First-principles data

According to RPBE on rescaled r²SCAN geometries, a freestanding 1.17-nm-thick (001)-oriented thin film of tantalum arsenide (TaAs) (I41md, no. 109) (asymmetric slab of 8 atomic layers, ordered N adlayer (8.4 atoms/nm²) on the Ta-terminated top surface, 300 K, transport along the higher-conductivity in-plane <100> direction) (remark: not checked against measurements; for the clean film: a lower magnetic state may have been missed) has a ballistic conductance ratio G/G_clean (same crystallographic direction) of 1.08.